Within r2SCAN meta-GGA, AlTaO4 (P2/c) (remark: doubtful: it includes the strain energy of another functional's geometry) is found to have a formation energy of -3.18 eV per atom. Within DFT (PBEsol), Zr2CN (R-3m) (-0.5% biaxial strain in the (0001) plane) is found to have a strain normal to the (0001) plane of 0.318 %. MnFeNi (I4mm) (+1.5% biaxial strain in the (001) plane) was studied in revTPSS (remark: doubtful: the cells may be in different spin or electronic states, so their differences needn't come from the stated change), where its magnetic moment equals 0.17 μB per atom. Within PBE+D3, GaAl3N4 (P-43m) (+0.8% biaxial strain in the (001) plane) is found to have an electron effective mass of 0.44 electron masses. TiSiO4 (F-43m) was studied in DFT (PBE), where its density equals 1.834 g/cm³ and its mean distance to the nearest neighbour equals 1.669 Å. InAlN2 (P3m1) (+1% biaxial strain in the (0001) plane) was studied in DFT (PBE), where its energy relative to the unstrained cell equals 2.398 meV/atom and its mean in-plane stress, positive in tension equals 2.917 GPa. Within PBE+D3, Cd3Hg3SSe5 (P3m1) is found to have a calculated band gap of 0.00 eV. CdZnSeTe (R3m) was studied in DFT (PBEsol), where its lowest optical phonon at the zone centre (negative if imaginary) equals 38.10 cm⁻¹. Ta2WMoSe8 (P3m1) (+1.5% biaxial strain in the (0001) plane) was studied in PBE+D3(BJ), where its volume equals 21.1 Å³ per atom. LiMgIn2 (F-43m) (at 3 GPa) was studied in optB88-vdW, where its volume equals 21.7 Å³ per atom. A sheet of ZrSn3S8 (-0.75% uniaxial strain in its plane, at right angles to a shortest lattice vector) was studied in PBE0@PBE, where its calculated band gap equals 2.39 eV. Hg6S2Se3Te (P3m1) (+1% biaxial strain in the (0001) plane) was studied in Stillinger-Weber (force field), where its volume equals 28.2 Å³ per atom. Mo4S5Se3 (P3m1) was studied in SCAN, where its electron effective mass equals 0.76 electron masses. Within SevenNet-0 (machine-learned potential), Sr2HfTiO6 (Amm2) (-3% uniaxial strain along [010]) is found to have a volume of 13.3 Å³ per atom. Ti2PtNiSi4 (Pm) (-1.6% biaxial strain in the (001) plane) was studied in MACE-MPA-0 (machine-learned potential), where its volume equals 14.5 Å³ per atom. Within DFT (PBE), Sn2Zn3O5 (Imm2) (remark: doubtful) is found to have a hole mass (harmonic mean over directions) of 1.726 m_e.